formula; case; method; remark; average back-bond ICOHP to W before surface modification (bonds that stay intact, surface W that receives 1 added F) [eV]; post-modification mean ICOHP of surviving W-W back bonds at surface W bonded to 1 added F [eV]
W(100) surface carrying 10.0 adsorbed fluorine atoms per nm², with no termination before adsorption; periodic surface cell, 0.80 nm² in area; r2SCAN+rVV10; "from a provisional projection; r2SCAN+rVV10's magnetism here may be an artefact"; -2.53; -1.80